Crystal & Symmetry & expt. & Functional & Calculated band gap [eV] \\
\hline
RbBe2F5 & P31m & - & r2SCAN & 7.63 \\
As$_{8}$O$_{13}$ & #31 & - & HSE06 & 5.29 \\
TaIrZn & #63 & - & PBEsol & 0.00 \\
NaCu$_{4}$As$_{2}$ & #166 & - & r2SCAN & 0.00 \\
cubic ScF$_{3}$ & - & - & PBEsol & 6.26 \\
GeO$_{2}$ & #140 & GeO2 (rutile, P42/mnm): band gap 4.68 eV & HSE06 & 4.59 \\
SiI & P63/mmc & - & HSE06 with spin-orbit coupling & 1.02 \\
CuAl2Se3I & Cm & - & PBEsol & 1.11 \\
WMo$_{2}$Se$_{4}$S$_{2}$ & #187 & - & r²SCAN+D4 & 0.80 \\
HgSCN & #12 & - & HSE06 & 3.31 \\
BaBeGeO$_{4}$ & #82 & - & HSE06 & 5.93 \\
SrPbI$_{4}$ & #13 & - & DD-r²SCANH with spin-orbit coupling & 3.33 \\
WSeBr$_{4}$ & #9 & - & DD-r²SCANH with spin-orbit coupling & 2.20 \\
Lu2Mg2Ir & I4/mmm & - & r²SCAN+rVV10 & 0.00 \\
PbMg(CO3)2 & R32 & - & HSE06 & 5.48 \\
CsCu2SCl & R-3m & - & HSE06 & 3.13 \\